Simulation summary

At the MVS level, Au substituting for Pd in Rh2PdAl3 in P4/mmm (1 in 4) shows a density of electronic states g(E) within roughly 0.4 eV on either side of the Fermi level of 0.308 states/eV per atom. At the DFT-PBEsol level, Ni6Pt2Co3FeV4 in C2, No. 5 shows a cell volume per atom of 12 Å^3/atom. According to r2SCAN50, CaO in P63/mmc has a calculated width of the largest electronic gap close to EF of 7.545 eV and a calculated energy of the lowest unoccupied state relative to the highest occupied state of 7.545 eV. In the lab, CaO (Fm-3m) shows a band gap of 7.0 eV. According to SCAN+rVV10, Bi at the Ge position in Pt2Ge in I4/mmm, No. 139 (1 of 8 replaced) (remark: doubtful: it includes the strain energy of another functional's geometry) has a ΔE_sub of 2.4 eV.